Calculated properties

* beta-Si3N4, mercury on the silicon site (HgSi), charge 0, spin 1, about Cs symmetry, nucleus: Si with 4 N at 1.71 to 1.73 Å, 1.73 Å from the atom with the most spin: HSE06 hybrid DFT net spin on the atom (in its Voronoi cell) 0.007 electrons, net s spin on the atom (in its PAW sphere) -0.003 electrons, net p spin on the atom (in its PAW sphere) -0.007 electrons, net d spin on the atom (in its PAW sphere) 0.009 electrons
* the reaction Ir(hfac)(CO)2* → Ir(CO)2* + hfac* on Ir(211) precovered with 5.5 CH3 per nm², 1.82 nm² cell, hfac: hexafluoroacetylacetonate: RPBE//rev-vdW-DF2 (remark: the reactant is unbound in this method, so this means little) activation barrier from the adsorbed reactant 0.25 eV
* α-cristobalite SiO2(101) surface with 4.9 NH2 groups per nm², etch step (*O)SiF3 + HF(g) → *OH + SiF4(g) (HF breaking the last Si-O back bond; once the site has reacted with 2 HF), 1.63 nm² slab model: HSE06-D3(BJ)//r²SCAN+rVV10 (remark: the surface is metastable, as it has a lower form) calculated gap of the thin slab with its surface states (before the step) 6.13 eV, highest occupied level of the slab (before the step, relative to vacuum) -6.96 eV, lowest unoccupied level of the slab (before the step, relative to vacuum) -0.83 eV, calculated gap of the thin slab with its surface states (at the transition state) 6.23 eV, calculated gap of the thin slab with its surface states (after the step, with any gaseous product gone) 6.07 eV, highest occupied level of the slab (after the step, with any gaseous product gone, relative to vacuum) -6.80 eV
* La,Mo-codoped polar orthorhombic HfO2 (Pca2₁) with 12.5% La and 6.25% Mo on the cation sites, fully relaxed, one Hf26La4Mo2O64 special quasirandom structure (SQS), single-domain, x_1 along the long axis and x_3 along P, with P referenced to fluorite: HSE06 hybrid DFT (remark: not checked against measurements) piezoelectric constant e33 -2.36 C/m², piezoelectric constant e31 -4.10 C/m², piezoelectric constant e32 -1.97 C/m², piezoelectric constant e15 -0.56 C/m², piezoelectric constant e24 0.21 C/m²
* HfBr* → Hf* + Br* on HfN(100) (Hf/N termination): harmonic transition-state theory on rev-vdW-DF2 (remark: this method missed its lab check on barriers) log10 of the forward rate constant in s⁻¹ (200 °C) 5.8, log10 of the forward rate constant in s⁻¹ (300 °C) 6.9, log10 of the forward rate constant in s⁻¹ (400 °C) 7.7, log10 of the backward rate constant in s⁻¹ (300 °C, per site at unit coverages) 11.5
* β-Ga2O3, vanadium on the gallium site, octahedral Ga site, +2 charge state, free-carrier scattering neglected, defect concentration 1×10²⁰ cm⁻³: r²SCAN + T-matrix and Boltzmann transport (remark: this method missed its lab check on dopants that give free carriers; the defect's scattering is probably a little low; the change in the bonds probably reaches beyond the atoms calculated) mean phonon-defect scattering rate from the force-constant change alone (1.5 THz) 4.8 ns⁻¹, mean phonon-defect scattering rate from the force-constant change alone (2 THz) 23 ns⁻¹, mean phonon-defect scattering rate from the force-constant change alone (3 THz) 110 ns⁻¹, mean phonon-defect scattering rate from the force-constant change alone (4 THz) 85 ns⁻¹, mean phonon-defect scattering rate from the force-constant change alone (6 THz) 70 ns⁻¹
* the aqueous cleavage of the Ge-O bond of Ge(OH)3-OSiH3 (a cluster model of SiGe's oxide) by acid hydrolysis with H3O⁺, 1 further explicit water, etchant at 1 mol/L, associative path: PBE0-D3(BJ)/SMD//B3LYP-D4 (remark: this method missed its lab check; with so few waters the barrier may be far off) Gibbs energy barrier at 25 °C (largest rise from the reactants or any minimum reached first) 62.6 kJ/mol, log10 of the Eyring rate per bond in s⁻¹ (25 °C, 1 mol/L of etchant) 1.8
* amorphous InGaZnO4 slab bearing 6.9 OH per square nanometer of surface, band of the symmetric C-H stretch of CH3 bonded to Sn (3 modes per cell) at the reacting site before the step O-SnMe3* + H2O → O-SnMe2(OH)* + CH4 (earlier: SnMe4 binds at O-H and loses Me as CH4), A_cell = 1.2 nm²: DFT (PBEsol) (remark: one small patch, and a learned potential made the glass) mean length of the stretching bonds 1.102 Å